[LAK on r2SCAN geometries] GaAlAs2 in the P-4m2 structure with 6.25% substitution of Al by Si (6.8×10²⁰ cm⁻³), ordered alloy phase, periodic dopants in the neutral charge state, undoped r2SCAN lattice vectors, spin-orbit effects omitted (remark: the same calculation in HSE06 missed its lab check): theoretical doping-induced band gap change between the host-like band edges = -0.024 eV
[HSE06 ΔSCF] HfO2/SiO2 bilayer on (001)-oriented Si0.5Ge0.5 epitaxially strained to the Si lattice, added F atom (bonded to 1 Si at 1.60 Å; 0.4 Å into the amorphous SiO2 from the Si0.5Ge0.5/SiO2 interface at the channel's upper face) at a Si dangling bond (backed by one Ge, one O and one Si) with added F (charge 0; 0.2 Å into the Si0.5Ge0.5 from the Si0.5Ge0.5/SiO2 interface at the channel's upper face) in a stack (remark: atoms' shifts narrowly missed their lab check; one small model of the interface; the alloy is an ordered stand-in): fluorine 1s core-electron binding energy (ref. Si0.5Ge0.5 VBM, single-line experimental calibration) = 685.64 eV
[RPBE//r2SCAN+rVV10] α-quartz SiO2(0001), F coverage 9.7 nm⁻², following replacement of 2.1 O nm⁻² with 2 F per replaced O, reaction O(surface) + 2 HF(g) → 2 F(surface) + H2O(g), 1.44 nm² surface cell (remark: not checked against measurements): coverage-averaged reaction energy, 0 → this coverage = -0.65 eV, average reaction energy from 1.4 per nm² to this coverage = -0.70 eV
[transition-state theory on RPBE//r2SCAN+rVV10] otherwise H-terminated C(111) diamond surface, reaction NH2* → NH* + H* (decomposition of an adsorbed fragment; the group's H moves to a surface C atom that is two bonds from its site) at two neighbouring top atoms (C-NH2 and bare C), 0.88 nm² supercell (remark: r2SCAN+rVV10 missed its lab check on barriers): barrier-crossing rate constant at 700 °C expressed as log10(k/s⁻¹) = 7.1, barrier-crossing rate constant at 900 °C expressed as log10(k/s⁻¹) = 8.1, barrier-crossing rate constant at 1100 °C expressed as log10(k/s⁻¹) = 8.8
[DFT (r2SCAN)] tetragonal Ti2CN in I41/amd, #141, Ni-on-Ti substitution (Ni_Ti), ordered phase of the alloy (remark: not checked against measurements): defect formation energy of dissolved Ni, chemical potentials fixed by bulk Ni and bulk Ti = 4.67 eV
[hybrid DFT (HSE06)] monoclinic ZrO2 in P21/c, #14, Nb–Sr defect pair (Nb_Zr–Sr_Zr), charge -2, spin 1/2, about C1 symmetry, nucleus: O with 3 Zr at 2.07 to 2.34 Å and 1 Nb at 2.29 Å, 2.29 Å from the atom with the most spin: oxygen-17 hyperfine interaction tensor eigenvalue closest to zero = 1.40 MHz, ¹⁷O HFC principal value Aii (second largest in magnitude) = 3.15 MHz, principal component of A(¹⁷O) with the largest absolute value = -6.46 MHz, core spin-polarisation contribution to A_iso(¹⁷O) = 0.95 MHz
[optB88-vdW//rev-vdW-DF2] Si2H6* → 2 SiH3* on Cl-precovered Mo(321) (7.2 Cl/nm²), surface cell area 1.11 nm² (remark: the same calculation in rev-vdW-DF2 missed its lab check on clean surfaces' barriers; the layer rearranges into a higher form than its reference, and a lower one may exist; an adsorbed state may be short-lived; it may split as it lands; only an estimate, as no saddle converged): activation energy (Ea) relative to the adsorbed reactant state = 0.30 eV
[harmonic transition-state theory on RPBE//rev-vdW-DF2] reaction Ni(CH2CHCH2)(Cp)* → Ni(Cp)* + CH2CHCH2* on Al/Ni-terminated NiAl(110) precovered with 12.8 Al per nm², surface cell area 0.94 nm² (remark: the barrier may be far too high, as the path may not begin at the reactant's lowest pose; the surface itself rearranges; may be too fast, as any rise to the separated fragments isn't counted): log10 of the reactive sticking probability at 300 °C = -10.6
[HSE06 at r2SCAN's lattice] GaN, Ca–Be defect pair (Ca_Ga–Be_i), charge +1, C1 but nearly Cs symmetry, local vibrational mode: the highest of 9 found about its light atoms, mainly a stretch of N-Be (remark: further local modes may be missing): harmonic wavenumber ν̃ = 1012 cm^-1
[hybrid DFT (HSE06)] N_O defect near the interface between amorphous HfO2 and the amorphous InGa3Zn2O8 beneath it, 5.5 Å from interface 1 in a-HfO2, coordinated by 4 Hf (remark: one site in one model; a metastable level; includes a wider rearrangement of the stack; this method missed its lab check; includes rebonding): energy of the vertical +3 → +2 charge transition level measured from the valence band edge of amorphous InGa3Zn2O8 = 3.92 eV, E_rel (q: +3 → +2, after the vertical transition) = 1.81 eV, energy of the vertical +2 → +3 charge transition level measured from the valence band edge of amorphous InGa3Zn2O8 = 0.56 eV, E_rel (q: +2 → +3, after the vertical transition) = 1.55 eV, ΔQ (+3/+2) = 8.8 amu^½ Å
[optB88-vdW//rev-vdW-DF2] the reaction SiH3Cl* → SiH3* + Cl* on Si-terminated C54-TiSi2(111) precovered with 4.4 CH3CH(CH3)O per nm², 1.36 nm² cell (remark: the same calculation in rev-vdW-DF2 missed its lab check on clean surfaces' barriers; the surface itself rearranges; the layer rearranges into a lower form than its reference; an adsorbed state may be short-lived; the layer has a lower arrangement that the search missed; the saddle has no imaginary mode on a rigid slab; counts from the reactant's rearranged layer; the top may be too high, as its layer is in a higher form than the reactant's; the search may have missed a lower arrangement of the layer; further bonds break past the saddle): activation energy (Ea) relative to the adsorbed reactant state = 0.97 eV
[RPBE on r2SCAN geometries] cubic Mo3Si in Pm-3n, #223, solute Os atoms, Δμi ≤ 0 and vacancy E_f ≥ 0 as the only bounds on the rich limits, no limits from other compounds (remark: not checked against measurements; a lower, disordered structure isn't counted; this route is in doubt): Mo-rich equilibrium activation enthalpy of interstitial diffusion, with its most stable site as the zero of energy = 7.17 eV, Si-rich equilibrium activation enthalpy of interstitial diffusion, with its most stable site as the zero of energy = 7.19 eV
[PBEsol on rescaled r2SCAN geometries] tetragonal WSi2 in I4/mmm, #139, P at a vacancy trap on the Si sublattice, P coordinated by 5 W and 9 Si, vacancy formation energy included, P referenced to P2 gas and removed Si to elemental Si (remark: not checked against measurements; vacancy energies converge slowly with the cell's size in this crystal): solution energy E_sol excluding zero-point energy = -0.76 eV, heat of solution with the ZPE correction calculated in r2SCAN = -0.73 eV
[r2SCAN+rVV10//rev-vdW-DF2] reaction SiH3Cl* → SiH2Cl* + H* on Si-terminated CoSi2(111) precovered with 2.7 Me-amd per nm², 1.49 nm² cell, Me-amd: N,N'-dimethylacetamidinate (remark: the same calculation in rev-vdW-DF2 missed its lab check on clean surfaces' barriers; the layer has a lower arrangement that the search missed; DFT didn't follow the whole path): activation energy (Ea) relative to the adsorbed reactant state = 0.41 eV
[DD-PBE0] Cl on O's site in amorphous InGaZnO4 (cooled at 3 K/ps), mean over sites (remark: a learned potential made the glass; not checked against measurements; some of the neutral vacancies are shallow in r2SCAN, and may ionise in a larger cell): Fermi level, counted upwards from the conduction band minimum, at which the ion takes two electrons and parts into a neutral O vacancy and a distant ion (charge +1) = 0.11 eV
[r2SCAN on HSE06 geometries] bixbyite In2O3 in Ia-3, N on O's site next to Zn on In's site, charge +1, spin 1/2, on the In site with 6 O at a mean 2.19 Å, about C1 symmetry, nucleus: In with 5 O at 2.12 to 2.24 Å and 1 N at 2.29 Å, 2.29 Å from the atom with the most spin (remark: the isotropic part lacks core polarization): A_iso(¹¹⁵In) = -120 MHz, b(¹¹⁵In) (A∥ = a + 2b) = 2.65 MHz